Within HSE06, palladium interstitial embedded in the layer of an unsupported 2H-WSe₂ monolayer is found to have an equilibrium charge state at midgap of 0.00 e, an upper limit of the stable charge-state range of 1 e and a lower end of the range of stable charges of -2 e.

an adatom of H on free-standing monolayer WS2 (2H) under 2% biaxial compression was studied in dielectric-dependent range-separated hybrid r²SCAN, where its equilibrium charge state at midgap equals 0.00 e, its upper limit of the stable charge-state range equals 1 e and its lower end of the range of stable charges equals -1 e.

Within r²SCAN+rVV10, substitutional Ir on the Mo site in freestanding 2H-MoS₂ monolayer is found to have an equilibrium charge state at midgap of 0.00 e.

Se-site N₂ substitutional in a freestanding trigonal-prismatic (2H) MoSe₂ monolayer was studied in r²SCAN+rVV10, where its equilibrium charge state at midgap equals 0.00 e.

hafnium atom replacing molybdenum next to a missing tellurium atom in a free-standing 2H-MoTe₂ monolayer was studied in rev-vdW-DF2, where its equilibrium charge state at midgap equals -1 e.